DFT results

crystal	symmetry	functional	result
CsO7ScV2	C2	r²SCAN	electron density of states mass 5.2 m_e; effective density of conduction states at 300 K 3e+20 per cm³; distance to the next conduction band 0.24 eV; hole mass 4.7 m_e; hole density of states mass 4.9 m_e; effective density of valence states at 300 K 2.7e+20 per cm³
GaLa3MgSe7	P6_3	r2SCAN+rVV10	electron density of states mass 3.6 m_e; effective density of conduction states at 300 K 1.7e+20 per cm³; distance to the next conduction band 0.00 eV; hole mass 0.77 m_e; hole density of states mass 0.94 m_e; effective density of valence states at 300 K 2.3e+19 per cm³
bixbyite-type thulium(III) sulfide	-	r²SCAN	electron density of states mass 0.57 m_e; effective density of conduction states at 300 K 1.1e+19 per cm³; distance to the next conduction band 0.55 eV; hole mass 1.5 m_e; hole density of states mass 3.2 m_e; effective density of valence states at 300 K 1.4e+20 per cm³
C19H14O2S3	P-1	r2SCAN+rVV10	electron density of states mass 8.3 m_e; effective density of conduction states at 300 K 6e+20 per cm³; distance to the next conduction band 0.00 eV; hole mass 11 m_e; hole density of states mass 9.1 m_e; effective density of valence states at 300 K 6.9e+20 per cm³
C20H16N2O2	P-1	r2SCAN+rVV10	electron density of states mass 4.3 m_e; effective density of conduction states at 300 K 2.2e+20 per cm³; distance to the next conduction band 1.18 eV; hole mass 2.4 m_e; hole density of states mass 4.2 m_e; effective density of valence states at 300 K 2.1e+20 per cm³
Ba2BiO6Y	R-3	r²SCAN	electron density of states mass 1.1 m_e; effective density of conduction states at 300 K 3.1e+19 per cm³; distance to the next conduction band 2.86 eV; hole mass 2.7 m_e; hole density of states mass 9.4 m_e; effective density of valence states at 300 K 7.2e+20 per cm³
K2Mo2NiO8	Cmce	r2SCAN+U	electron density of states mass 9.0 m_e; effective density of conduction states at 300 K 6.7e+20 per cm³; distance to the next conduction band of its spin 0.00 eV; hole mass 31 m_e; hole density of states mass 12 m_e; effective density of valence states at 300 K 1.1e+21 per cm³
Br6KSrTi	Cc	r2SCAN+U+rVV10	electron density of states mass 8.8 m_e; effective density of conduction states at 300 K 6.5e+20 per cm³; distance to the next conduction band of its spin 0.00 eV; distance to the conduction bottom of the other spin 0.67 eV; hole mass 12 m_e; hole density of states mass 5.5 m_e
BBiO5Ti	C2/c	r²SCAN	electron density of states mass 5.8 m_e; effective density of conduction states at 300 K 3.5e+20 per cm³; distance to the next conduction band 0.15 eV; hole mass 1.1 m_e; hole density of states mass 1.2 m_e; effective density of valence states at 300 K 3.3e+19 per cm³
BiGdTe3	R3m	r2SCAN+rVV10	electron density of states mass 1.6 m_e; effective density of conduction states at 300 K 4.9e+19 per cm³; distance to the next conduction band of its spin 0.11 eV; hole mass 0.65 m_e; hole density of states mass 0.88 m_e; effective density of valence states at 300 K 2.1e+19 per cm³
calcium orthoborate	P-1	r²SCAN	electron density of states mass 0.70 m_e; effective density of conduction states at 300 K 1.5e+19 per cm³; distance to the next conduction band 1.01 eV; hole mass 1.9 m_e; hole density of states mass 2.6 m_e; effective density of valence states at 300 K 1e+20 per cm³
Lu2O6W	C2/c	r²SCAN	electron density of states mass 9.6 m_e; effective density of conduction states at 300 K 7.4e+20 per cm³; distance to the next conduction band 0.00 eV; hole mass 2.6 m_e; hole density of states mass 6.5 m_e; effective density of valence states at 300 K 4.2e+20 per cm³
Br3ClCs2Sr	Immm	r2SCAN+rVV10	electron density of states mass 0.40 m_e; effective density of conduction states at 300 K 6.3e+18 per cm³; distance to the next conduction band 0.56 eV; hole mass 5.5 m_e; hole density of states mass 7.5 m_e; effective density of valence states at 300 K 5.1e+20 per cm³
AuCuS3Se	P2_1/m	r²SCAN	electron density of states mass 1.1 m_e; effective density of conduction states at 300 K 2.8e+19 per cm³; distance to the next conduction band 0.75 eV; hole mass 0.83 m_e; hole density of states mass 1.4 m_e; effective density of valence states at 300 K 4e+19 per cm³
AgTaS3	Pnma	r²SCAN	electron density of states mass 5.4 m_e; effective density of conduction states at 300 K 3.1e+20 per cm³; distance to the next conduction band 0.00 eV; hole mass 1.3 m_e; hole density of states mass 3.3 m_e; effective density of valence states at 300 K 1.5e+20 per cm³
C12H18MoN6O3	R-3	r2SCAN+rVV10	electron density of states mass 7.9 m_e; effective density of conduction states at 300 K 5.6e+20 per cm³; distance to the next conduction band 0.00 eV; hole mass 20 m_e; hole density of states mass 15 m_e; effective density of valence states at 300 K 1.5e+21 per cm³
Cs3BaCa2Cl9	P-3m1	r2SCAN+rVV10	electron density of states mass 0.44 m_e; effective density of conduction states at 300 K 7.3e+18 per cm³; distance to the next conduction band 0.26 eV; hole mass 3.1 m_e; hole density of states mass 8.8 m_e; effective density of valence states at 300 K 6.6e+20 per cm³
KMoO3(IO3)	P21/c	r²SCAN	electron density of states mass 11 m_e; effective density of conduction states at 300 K 8.6e+20 per cm³; distance to the next conduction band 0.00 eV; hole mass 6.9 m_e; hole density of states mass 5.3 m_e; effective density of valence states at 300 K 3e+20 per cm³
As2CsPRb	Fmmm	r2SCAN+rVV10	electron density of states mass 1.0 m_e; effective density of conduction states at 300 K 2.7e+19 per cm³; distance to the next conduction band 0.22 eV; hole mass 0.67 m_e; hole density of states mass 0.67 m_e; effective density of valence states at 300 K 1.4e+19 per cm³
Br2F4IrRb2	I4/mmm	r²SCAN	electron density of states mass 11 m_e; effective density of conduction states at 300 K 8.6e+20 per cm³; distance to the next conduction band of its spin 1.64 eV; distance to the conduction bottom of the other spin 1.29 eV; hole mass 2.6 m_e; hole density of states mass 3.3 m_e
lithium tantalate	Pnma	r²SCAN	electron density of states mass 1.1 m_e; effective density of conduction states at 300 K 3e+19 per cm³; distance to the next conduction band 0.56 eV; hole mass 3.0 m_e; hole density of states mass 4.2 m_e; effective density of valence states at 300 K 2.1e+20 per cm³
MgZn7O8	P3m1	r²SCAN	electron density of states mass 0.23 m_e; effective density of conduction states at 300 K 2.7e+18 per cm³; distance to the next conduction band 4.42 eV; hole mass 2.0 m_e; hole density of states mass 3.2 m_e; effective density of valence states at 300 K 1.4e+20 per cm³
NiO6TeZn2	C2/c	r2SCAN+U	electron density of states mass 0.17 m_e; effective density of conduction states at 300 K 1.8e+18 per cm³; distance to the next conduction band of its spin 2.43 eV; distance to the conduction bottom of the other spin 0.08 eV; hole mass 4.8 m_e; hole density of states mass 5.3 m_e
CdHg2STe2	Cmc2_1	r2SCAN+rVV10	electron density of states mass 0.031 m_e; effective density of conduction states at 300 K 1.4e+17 per cm³; distance to the next conduction band 1.05 eV; hole mass 0.76 m_e; hole density of states mass 0.99 m_e; effective density of valence states at 300 K 2.5e+19 per cm³
C28H12F4I2N2	P-1	r2SCAN+rVV10	electron density of states mass 6.7 m_e; effective density of conduction states at 300 K 4.3e+20 per cm³; distance to the next conduction band 0.60 eV; hole mass 4.0 m_e; hole density of states mass 4.2 m_e; effective density of valence states at 300 K 2.2e+20 per cm³
Br5Na2Tl	Cmcm	r2SCAN+rVV10	electron density of states mass 0.46 m_e; effective density of conduction states at 300 K 7.7e+18 per cm³; distance to the next conduction band 0.60 eV; hole mass 0.76 m_e; hole density of states mass 3.1 m_e; effective density of valence states at 300 K 1.3e+20 per cm³
At6Fr2LiTm	Fm-3m	r2SCAN+rVV10	electron density of states mass 4.6 m_e; effective density of conduction states at 300 K 2.5e+20 per cm³; distance to the next conduction band 0.00 eV; hole mass 1.0 m_e; hole density of states mass 4.1 m_e; effective density of valence states at 300 K 2.1e+20 per cm³
C15H18F2O4	P21	r2SCAN+rVV10	electron density of states mass 11 m_e; effective density of conduction states at 300 K 9.2e+20 per cm³; distance to the next conduction band 0.00 eV; hole mass 8.0 m_e; hole density of states mass 5.7 m_e; effective density of valence states at 300 K 3.4e+20 per cm³
Li2O4SnZn	Pc	r²SCAN	electron density of states mass 0.39 m_e; effective density of conduction states at 300 K 6.2e+18 per cm³; distance to the next conduction band 2.33 eV; hole mass 3.3 m_e; hole density of states mass 4.5 m_e; effective density of valence states at 300 K 2.4e+20 per cm³
AgAlCl6Fr2	Fm-3m	r2SCAN+rVV10	electron density of states mass 0.34 m_e; effective density of conduction states at 300 K 4.9e+18 per cm³; distance to the next conduction band 3.35 eV; hole mass 1.9 m_e; hole density of states mass 8.6 m_e; effective density of valence states at 300 K 6.4e+20 per cm³
AlCsP2S6Te	C2	r2SCAN+rVV10	electron density of states mass 4.8 m_e; effective density of conduction states at 300 K 2.6e+20 per cm³; distance to the next conduction band 0.22 eV; hole mass 0.99 m_e; hole density of states mass 3.6 m_e; effective density of valence states at 300 K 1.7e+20 per cm³
Y5CoTe4	I4/m	r2SCAN+rVV10	electron density of states mass 2.2 m_e; effective density of conduction states at 300 K 8.3e+19 per cm³; distance to the next conduction band of its spin 0.13 eV; hole mass 2.4 m_e; hole density of states mass 4.6 m_e; effective density of valence states at 300 K 2.5e+20 per cm³